Calculated properties

Compound, Symmetry, System, Method, Remark, Result
Ba2AuSb, P4/mmm, "La(Ba) defect, 1/16 substitution", r2SCAN+SOC, -, electronic density of states near the Fermi level (within about 0.4 eV) 0.338 states/eV per atom
LaFeSi2, Cmcm, "(100) surface, 10.3 Å film", HSE06, -, electron work function 3.7 eV
Rb2K2Zn2SiGe, Amm2, -, r2SCAN0, -, cell volume per atom 33 A^3/atom
MnPdTe4(010) slab, C2/m, 8.0-Å-thick slab, MACE-MPA-0 (machine-learned potential), -, surface energy per unit area 0.5 J/m²
CsLaIn2Br6, R3, "neutral Cs interstitial, 30-atom cell", MS1, -, M_tot per cell 0.994 Bohr magnetons; largest local magnetic moment (spin contribution) 0.261 Bohr magnetons
Ta3NbW2Ru2, Pmm2, "neutral Nb(W) defect, 32-atom cell, chemical potentials of the pure elements", PBEsol, -, defect formation enthalpy ΔH_f 0.1 eV
Co3GaAl3, R-3m, "neutral Co vacancy, 28-atom cell, from the pure elements", r2SCAN, doubtful, defect formation enthalpy ΔH_f 0.6 eV
SnSi5CGe5, Pmm2, -, r2SCAN, -, electronic density of states near the Fermi level (within about 0.4 eV) 0.104 states/eV per atom
Sc4SbTe3, C2/m, "I(Te) defect (site 1 of 2), 1/18 substitution", LDA, -, electronic density of states near the Fermi level (within about 0.4 eV) 0.736 states/eV per atom
Pd5AuIn2, I4/mmm, -, HSE06, doubtful, electronic density of states near the Fermi level (within about 0.4 eV) 0.259 states/eV per atom
PtVMoSe6, -, "neutral Mo-on-Se antisite (next to 2 Mo and 1 Pt) in a sheet, 27-atom cell", optB86b-vdW, doubtful, electron work function 5.4 eV
Pt12SiGe3, P-42m, -, PET-OMat-S (machine-learned potential), -, cell volume per atom 15 A^3/atom